First-principles data

PET-MAD-S 1.6 (machine-learned potential) predicts that AuIn4 (space group Ccce) (-1% biaxial strain in the (010) plane) has a strain energy of 0.957 meV atom⁻¹ and an average in-plane stress (σxx + σyy)/2 (tensile > 0) of -0.644 GPa.
PBEsol predicts that NaSi2N3 (space group #36) (-1.6% uniaxial strain along [010]) has a strain energy of 2.495 meV atom⁻¹ and a tension-positive uniaxial stress of -4.592 GPa.
MACE-MPA-0 (machine-learned potential) predicts that Co2Ni3Si10 (space group #71) (+1.6% uniaxial strain along [010]) has a strain energy of 1.162 meV atom⁻¹ and a tension-positive uniaxial stress of 1.769 GPa.
PBE predicts that SnGeSeTe (space group Pmm2) (+1.5% biaxial strain in the (001) plane, other dimensions held) has a strain energy of 4.000 meV atom⁻¹ and an average in-plane stress (σxx + σyy)/2 (tensile > 0) of 1.427 GPa.
PBE gives AlB5N6 (space group #156) (-2% uniaxial strain along [1-100]) a strain energy of 6.075 meV atom⁻¹ and a tension-positive uniaxial stress of -14.33 GPa.
PBE predicts that Zn4S3O (space group #156) (+2% biaxial strain in the (0001) plane, other dimensions held) (remark: doubtful: it includes the strain energy of another functional's geometry) has a strain energy of -9.390 meV atom⁻¹.
PET-MAD-S 1.6 (machine-learned potential) gives Nb6AlSb (space group #200) (+1% uniaxial strain along [111]) a strain energy of 0.787 meV atom⁻¹ and a tension-positive uniaxial stress of 1.458 GPa.
MACE-MPA-0 (machine-learned potential) gives Zr3Ge3N8 (space group Imm2) (+2% uniaxial strain along [001], other dimensions held) a strain energy of 2.641 meV atom⁻¹ and a tension-positive uniaxial stress of 3.279 GPa.
MACE-MPA-0 (machine-learned potential) predicts that LaCo2GeSi (space group I4mm) (-1.5% biaxial strain in the (110) plane) has a strain energy of 5.413 meV atom⁻¹ and an average in-plane stress (σxx + σyy)/2 (tensile > 0) of -3.541 GPa.
PET-OMAD-S (machine-learned potential) predicts that ordered Hg0.5Zn0.5Te (space group #156) (-1.5% biaxial strain in the (0001) plane) has a strain energy of 3.728 meV atom⁻¹ and an average in-plane stress (σxx + σyy)/2 (tensile > 0) of -1.287 GPa.
PET-OMAD-S (machine-learned potential) predicts that Sb2AsPO10 (space group #5) (-0.75% uniaxial strain along [001]) has a strain energy of 0.490 meV atom⁻¹ and a tension-positive uniaxial stress of -1.608 GPa.
Tersoff (force field) gives ordered Si0.5Ge0.5 (space group #160) (+1% biaxial strain in the (11-20) plane, other dimensions held) a strain energy of 2.762 meV atom⁻¹ and an average in-plane stress (σxx + σyy)/2 (tensile > 0) of 2.035 GPa.
PET-OMAD-S (machine-learned potential) gives Si2GeO6 (space group #21) (+1% biaxial strain in the (001) plane) a strain energy of 1.041 meV atom⁻¹ and an average in-plane stress (σxx + σyy)/2 (tensile > 0) of 1.134 GPa.
rev-vdW-DF2 gives In2SeS (space group P-6m2) (+2% biaxial strain in the (0001) plane) a strain energy of 5.345 meV atom⁻¹ and an average in-plane stress (σxx + σyy)/2 (tensile > 0) of 1.466 GPa.
PBEsol predicts that orthorhombic LaTaO4 (+4.5% shear strain between [100] and [010]) has a strain energy of 4.582 meV atom⁻¹ and a shear stress σs of 2.410 GPa.
PET-MAD-S 1.6 (machine-learned potential) predicts that ZrCo6Ge6 (space group #191) (+1.5% biaxial strain in the (0001) plane) has a strain energy of 5.784 meV atom⁻¹ and an average in-plane stress (σxx + σyy)/2 (tensile > 0) of 4.636 GPa.
LDA gives In5GaNAs5 (space group #8) (+1.5% uniaxial strain along [001]) a strain energy of 1.075 meV atom⁻¹ and a tension-positive uniaxial stress of 0.947 GPa.
PET-OMat-S (machine-learned potential) gives ScBi2FeO6 (space group R3) (-2.4% biaxial strain in the (0001) plane) a strain energy of 13.86 meV atom⁻¹ and an average in-plane stress (σxx + σyy)/2 (tensile > 0) of -7.075 GPa.
PBE predicts that GaAl2PAs2 (space group #119) (+3% biaxial strain in the (001) plane) has a strain energy of 13.42 meV atom⁻¹ and an average in-plane stress (σxx + σyy)/2 (tensile > 0) of 3.100 GPa.
PET-MAD-S 1.6 (machine-learned potential) predicts that ordered Zr0.5Hf0.5O2 (space group #115) (+2% biaxial strain in the (001) plane) has a strain energy of 15.91 meV atom⁻¹ and an average in-plane stress (σxx + σyy)/2 (tensile > 0) of 11.05 GPa.
PBEsol gives SnSi2 (space group #119) (-1.5% biaxial strain in the (001) plane) a strain energy of 4.256 meV atom⁻¹ and an average in-plane stress (σxx + σyy)/2 (tensile > 0) of -1.889 GPa.
PET-MAD-S 1.6 (machine-learned potential) gives 2H-SiC (space group #186) (+2.4% uniaxial strain along [1-100]) a strain energy of 7.952 meV atom⁻¹ and a tension-positive uniaxial stress of 10.20 GPa.
SevenNet-l3i5 (machine-learned potential) gives CoPtPdZn (space group #25) (+2% biaxial strain in the (100) plane) a strain energy of 7.659 meV atom⁻¹ and an average in-plane stress (σxx + σyy)/2 (tensile > 0) of 4.243 GPa.
PET-MAD-S 1.6 (machine-learned potential) predicts that ordered Mg0.25Zn0.75O (space group #38) (-2.4% biaxial strain in the (010) plane) has a strain energy of 9.354 meV atom⁻¹ and an average in-plane stress (σxx + σyy)/2 (tensile > 0) of -5.195 GPa.
PBEsol predicts that SiO2 (space group I4/mmm) (-2% uniaxial strain along [100]) has a strain energy of 0.010 meV atom⁻¹ and a tension-positive uniaxial stress of -0.120 GPa.
MACE-MPA-0 (machine-learned potential) predicts that FeCoNi2 (space group Pmma) (+1.6% biaxial strain in the (001) plane, other dimensions held) has a strain energy of 7.631 meV atom⁻¹ and an average in-plane stress (σxx + σyy)/2 (tensile > 0) of 6.547 GPa.
PBEsol gives a freestanding sheet of SnO (+4% biaxial strain in its plane) a strain energy of 23.62 meV atom⁻¹ and a mean normal membrane stress (tension positive) of 2.539 N/m.
MACE-MPA-0+D3(BJ) (machine-learned potential) predicts that ordered In0.6Ga0.4As (space group #8) (-2% biaxial strain in the (100) plane) has a strain energy of 6.492 meV atom⁻¹ and an average in-plane stress (σxx + σyy)/2 (tensile > 0) of -2.009 GPa.
PBE+D3(BJ) predicts that KRbSn2O3 (space group R-3m) (+0.8% biaxial strain in the (0001) plane) has a strain energy of 0.861 meV atom⁻¹ and an average in-plane stress (σxx + σyy)/2 (tensile > 0) of 0.739 GPa.
r2SCAN predicts that LaYO3 (space group #164) (-0.5% biaxial strain in the (10-10) plane) has a strain energy of 0.226 meV atom⁻¹ and an average in-plane stress (σxx + σyy)/2 (tensile > 0) of -0.488 GPa.
PBE predicts that a freestanding sheet of LiCuBr2 (+0.5% uniaxial strain in its plane, at right angles to a shortest lattice vector) has a strain energy of 0.033 meV atom⁻¹ and an in-plane uniaxial stress (+ tensile, − compressive) of 0.079 N/m.
Buckingham (force field) gives rutile TiO2 (space group P42/mnm) (+2.25% biaxial strain in the (001) plane, other dimensions held) a strain energy of 16.36 meV atom⁻¹ and an average in-plane stress (σxx + σyy)/2 (tensile > 0) of 10.83 GPa.